Simulation summary

With r2SCAN+rVV10, we obtain for the band of the bend of NH bonded to two Si (mixed with the antisymmetric Si-N stretch of NH bonded to two Si; the higher in wavenumber of 2 such; one mode per cell) at the reacting site after the step N-H* + MoCl5 → N-MoCl4* + HCl on β-Si3N4(0001) with 6.0 NH2 and 6.0 NH per nm² (1.5 nm² cell) (remark: the product may have lower forms) a share of the assigned vibration in the band of 79 %.

With r2SCAN, we obtain for an In atom (neighbours O at 2.09, 2.09, 2.10, 2.14 and 2.34 Å; nearest metal Zn at 2.90 Å; 2.5 Å from the defect) at an O vacancy (charge +1; the missing O was bonded to 2 In and 2 Zn; nearest metals In at 2.0 Å, Zn at 2.0 Å, In at 2.5 Å, Zn at 2.7 Å and Zn at 3.1 Å) in amorphous phase of In-Ga-Zn-O with 5:1:6 cation stoichiometry (remark: a learned potential made the glass; it may ionize in a larger cell; this form is never the stable one in HSE06) a s-orbital spin population in the atom's PAW sphere of 0.015 electrons, an atomic p spin population (PAW sphere) of 0.006 electrons and a d-orbital spin population in the atom's PAW sphere of 0.005 electrons.

With LDA, we obtain for perovskite SrTiO3 with 5 Ca for Sr in 8 formula units (one quasi-random cell, stress-free, space group Pm, pseudocubic axes a ≤ b ≤ c, single domain at 0 K and fixed strain) (remark: the same calculation in r2SCAN+rVV10 missed its lab check; the perovskite cell's tilts and polarity may come from its cation order; the cell is polar, so this may be a frozen ferroelectric's response; omits the quantum motion that keeps real SrTiO3 non-polar) an a-axis relative permittivity between −1 and +1 MV/cm of 156, a P$_a$(1 MV/cm) − P$_a$(0) of 13.71 μC cm⁻² and an a-axis stored energy density U at 1 MV/cm of 5.91 J/cm³.

Calculations on atomic H adsorbed on bare tetragonal SrTiO3(001), SrO-ended (coverage 0.83 per nm²) with r2SCAN+rVV10 (remark: not checked against measurements; a self-trapped state could be lower; the gap nearly closes, so it's sensitive to the cell and method; the real surface's reconstruction is left out; a bond of the surface opens) yield a ΔE$_{ads}$ (negative means binding) of -2.15 eV and an adsorption energy referenced to half a gas-phase H$_2$ molecule of 0.18 eV.

With HSE06//r2SCAN+rVV10, we obtain for the reaction HBr(g) → HBr(surface, split or whole) on restructured bare (001) surface of monoclinic HfO$_2$ following uptake of 5.7 HBr per nm² (1.05 nm² cell) (remark: not checked against measurements; a rebuilt layer, which a real surface needn't reach) a mean differential reaction energy over the range from zero to this coverage of -1.46 eV and a mean ΔE$_{rxn}$ from 2.8 nm⁻² up to this coverage of -1.14 eV.

With r2SCAN + defect scattering theory, we obtain for $\mathrm{Nb_{i}}$ in AlNb$_3$ (Pm-3n, no. 223) (having pushed one Al off its site) (remark: not checked against measurements; the lattice has imaginary phonons in one or more functionals; may not be converged with the cell's size; less reliable, as a host atom has left its site; may depend on the cell's size) a Δρ$_0$/c in the dilute limit of 72.3 μΩ cm per at.%.

With RPBE//rev-vdW-DF2, we obtain for cyclo[CH(SiCl3)CHCHCHCH] adsorbed on Si-terminated C49-TiSi2(021) (axes a < c < b) (remark: the same calculation in rev-vdW-DF2 missed its lab check) a binding energy to the surface (negative if bound) of 0.23 eV and a ΔE$_f$ [HCl(g)/SiH$_4$(g)/CH$_4$(g)/H$_2$(g) reference] of 4.75 eV.

With rev-vdW-DF2, we obtain for the reaction Rh(acac)(cod)* → Rh(cyclo[CH2CH2CHCHCH2CHCHCH])(acac)* + H* on Rh(111) precovered with 10.2 H per nm² (1.57 nm² cell, acac: acetylacetonate, cod: 1,5-cyclooctadiene) (remark: this method missed its lab check on clean surfaces' barriers; any barrier to entering the layer is left out) a transition-state energy relative to the gas-phase reactant of -1.42 eV.

With r2SCAN, we obtain for rock-salt LuS (remark: not checked against measurements) a total Fermi surface area, summed over both spins of 32.7 Å⁻², a Fermi velocity averaged over the Fermi surface of 10.4 ×10⁵ m/s and a N(E$_F$) of 0.407 states/(eV atom).

Calculations on cobalt adlayer on CoSi(100) with mixed Co/Si termination (1.17 nm² cell) with optB88-vdW//rev-vdW-DF2 (remark: not checked against measurements) yield an average formation energy per adsorbed species at 0.9 per square nanometre, referred to solid cobalt of 1.08 eV, an average formation energy per adsorbed species at 20.5 per square nanometre, referred to solid cobalt of 0.33 eV and an average formation energy per adsorbed species at 23.0 per square nanometre, referred to solid cobalt of 0.41 eV.

With PBEsol, we obtain for Bi segregant at the Ta-terminated Cu(111)/WC-type TaN(0001) coincidence interface (one solute atom per 0.66 nm², matched at 4:3 surface cells, rotated by 30°, TaN strained by -0.6% and -0.6%) (remark: the same calculation in r2SCAN missed its lab check; an idealized interface, with no sites tried inside the TaN; the conductor would break within itself first) a free-surface minus interface segregation energy per solute atom (Rice-Wang, negative = embrittling), with the solute on the TaN fracture surface of -3.53 eV.

With r2SCAN, we obtain for a Ge vacancy near the interface of pseudomorphic Si0.75Ge0.25 on Si(001) (2.1 Å into the Si0.75Ge0.25 from interface 1, at a site bonded to 4 Si) (remark: one site in one model; one charge is only metastable; a nearby site is lower; a lower state of another sort isn't counted; the same calculation in HSE06 missed its lab check) a thermodynamic charge transition level ε(+2/+1) referenced to the Si$_{0.75}$Ge$_{0.25}$ valence band maximum of -0.27 eV and a thermodynamic charge transition level ε(+1/0) referenced to the Si$_{0.75}$Ge$_{0.25}$ valence band maximum of -0.21 eV.

With RPBE + Boltzmann transport, we obtain for theta-CuGa2 (P4/mmm) (remark: the same calculation in r2SCAN missed its lab check) a ρ$_{ph}$ along the a axis at 295 K of 8.49 uOhm cm, an electrical resistivity due to phonon scattering at 295 K, current along c of 10.1 uOhm cm and a direction-averaged phonon-limited resistivity at 295 K of 8.97 uOhm cm.

With RPBE, we obtain for F segregated at the Σ3 (111)[1-10] symmetric tilt grain boundary in fcc Cu (one solute atom per 0.66 nm²) (remark: only its sign in r2SCAN was checked against measurements) a Rice-Wang embrittlement energy per solute atom, signed negative for embrittlers and positive for cohesion enhancers, solute at its lowest-energy site on either fracture surface of -2.23 eV.

With scalar-relativistic Hartree-Fock, we obtain for an isolated pair of neutral Se and Kr atoms (lowest electronic state found, relative to the separate atoms) (remark: not checked against measurements) a two-body interaction energy at 3.5 Å separation of 0.089 eV.

With r2SCAN+rVV10, we obtain for the band of the antisymmetric N-H stretch of NH2 bonded to Mo (one mode per cell) at the reacting site after the step O-MoCl4* + NH3 → O-MoCl3(NH2)* + HCl (earlier: MoCl5 binds at O-H and loses Cl as HCl) on α-cristobalite SiO$_2$(101) surface with 4.9 single silanol groups per nm² (1.6 nm² cell) (remark: such values missed their lab check in r2SCAN+rVV10; the product may have lower forms) a wave number (harmonic) of 3550 cm-1, a fundamental frequency in the Morse oscillator model of 3390 cm-1 and a harmonic wavenumber ν̃ of the deuterated analogue (D instead of H) of 2621 cm-1.

Calculations on the gas-phase reaction MoCpEt(CO)3 → MoCp(CO)3 + Et with PBE0-D3(BJ) yield a bond dissociation enthalpy, ΔH_298 of 168.3 kJ mol⁻¹ and an entropy of reaction, ΔS$_{rxn}$ (T = 298 K, P = 1 bar) of 206 J/(mol K).

With HSE06 on r2SCAN geometries, we obtain for an O atom (bonded to 1 In, 1 Ga and 2 Zn; 3.59 Å from the defect) at an O vacancy (charge +2; the missing O was bonded to 2 In and 1 Zn; nearest metals In at 2.6 Å, In at 2.6 Å, Zn at 2.9 Å, Ga at 3.1 Å and In at 3.5 Å) in amorphous phase of In-Ga-Zn-O with 3:1:1 cation stoichiometry (remark: such values missed their lab check; a learned potential made the glass; includes a lasting rearrangement of the glass; the sign means little, as η is near 1) a ¹⁷O C_Q of 1.91 MHz.

With PBE0-D3(BJ)//ωB97X-D3(BJ), we obtain for the gas-phase ion-pair formation e⁻ + TaO(OMe) → Ta(OMe)⁺ + O⁻ + e⁻ (remark: not checked against measurements; a ground state's spin is unsure) a thermodynamic threshold (T = 0 K) of 13.05 eV.

Calculations on wurtzite Al$_{0.75}$Sc$_{0.25}$N with 16.7% La on the cation sublattice (stress-free, one quasi-random Al28Sc12La8N48 cell, single domain) with r2SCAN (remark: not checked against measurements) yield an elastic stiffness constant C$_{11}$ of 220 GPa, an elastic stiffness constant C$_{12}$ of 126 GPa, an elastic stiffness constant C$_{13}$ of 112 GPa, an elastic stiffness constant C$_{33}$ of 215 GPa and an elastic stiffness constant C$_{44}$ of 66 GPa.

Calculations on gaseous LaCl2(OiPr)⁺ (doublet, cation of: dichloro(isopropoxo)lanthanum) with ωB97X-D3(BJ) yield a central atom–ligand distance d(La–Cl) of 2.532 angstrom, a d(La–O) of 2.416 angstrom, a Cl–La–Cl valence angle of 111 °, a Cl-La-O bond angle (min.) of 93 ° and a largest Cl–La–O bond angle of 99 °.

Calculations on the reaction Al(Me-amd)(C2H5)2* → Al(Me-amd)(C2H5)* + C2H5* on Al-terminated θ-CuAl2(001) (Me-amd: N,N'-dimethylacetamidinate) with rev-vdW-DF2 (remark: this method puts whole depositions too far uphill) yield a ΔE of reaction with adsorbates at infinite separation of -0.22 eV.

Calculations on Cl atom adsorbed on the Al-terminated RuAl(100) surface with optB88-vdW//rev-vdW-DF2 (remark: the same calculation in rev-vdW-DF2 missed its lab check) yield a binding energy to the surface (negative if bound) of -4.24 eV and a reaction energy of formation from gaseous HCl and gaseous H$_2$ of -2.04 eV.

With ωB97M-V//ωB97X-D3(BJ), we obtain for gaseous SiPhCl2 (name: dichloro(phenyl)silicon) (remark: not checked against measurements) a VIE of 7.83 eV, an AIE of 6.69 eV, an electron affinity at the fixed neutral geometry of 1.55 eV, an AEA of 2.46 eV and an anion VDE of 3.26 eV.

Calculations on the reaction SiH2I2 → SiH2I* + I* at a full inhibitor layer of aniline (bound by aniline → C6H6N* + ½ H2; 4.5 per nm²), less one molecule per cell, on bare TiN(100) (1.78 nm² cell) with rev-vdW-DF2//r2SCAN+rVV10 (remark: not checked against measurements) yield a ΔE, separated reactants → adsorbed products of -0.64 eV.

With rev-vdW-DF2, we obtain for a bilayer of WSSe (Se-W-S from the bottom) on WSSe (S-W-Se from the bottom) in AbA CbC stacking (sites lettered from the bottom, anions in capitals) (remark: not checked against measurements) a valence-band maximum (VBM) vs. vacuum above the slab of -5.924 eV and a conduction-band minimum (CBM) measured from the upper-surface vacuum level of -4.431 eV.

With RPBE//rev-vdW-DF2, we obtain for the dissociation step *Mo(PF)F → *MoF + *PF on the (110) facet of Mo (remark: this method puts whole depositions too far uphill) a ΔE of reaction with adsorbates at infinite separation of -0.05 eV.

Calculations on Ni(111): AlH$_3$(N(CH$_3$)$_3$)* -> AlH$_2$(N(CH$_3$)$_3$)* + H* with rev-vdW-DF2 (remark: this method puts whole depositions too far uphill) yield a ΔE of reaction with adsorbates at infinite separation of -0.25 eV.

Calculations on one Cl atom replacing one O atom in amorphous In-Ga-Zn oxide (In:Ga:Zn atomic ratio 2:3:1) (at an O site originally bonded to Ga at 1.83 Å, In at 2.01 Å, In at 2.33 Å) with DD-PBE0 (remark: a learned potential made the glass; not checked against measurements; one site in one model; the ion has left its site, so it's more like an interstitial near a neutral vacancy) yield a (-/+) transition level below the conduction band of 0.37 eV.

Calculations on Cu/1H-MoSe$_2$ free-standing monolayer with a four-Se vacancy cluster made of two adjacent empty columns (one Cu atom) with RPBE on r2SCAN+rVV10 geometries (remark: the same calculation in r2SCAN+rVV10 missed its lab check) yield an E$_{ads}$ at the most favorable site, referenced to the isolated atom, positive for binding of 2.40 eV, a saddle-point energy for passing through, measured from the free-atom limit of -1.06 eV, an energy of the most strongly bound site measured from the adatom state on the pristine sheet of -1.72 eV and an energy at the top of the pass-through path measured from the adatom state on the pristine monolayer of -0.39 eV.

Calculations on tetragonal PbTiO$_3$ with a 180° domain wall parallel to (110) with r2SCAN (remark: the same calculation in r2SCAN+rVV10 missed its lab check) yield a wall width 2ξ of a tanh profile of 2.4 angstrom.

Calculations on a Ti atom (bonded to 1 O at 1.95 Å, 4 N at 2.04 to 2.26 Å and 1 C at 2.08 Å; bonded to the added C; in the electrode's outer plane) at C on N's site (in the electrode's outer plane) in a stack of m-phase HfO$_2$(010) film between TiN(001) contacts with 3.7 added oxygen atoms per square nanometer with r2SCAN (remark: one small model of the interface) yield a titanium net charge from Bader partitioning of the ground-state density of 2.00 e.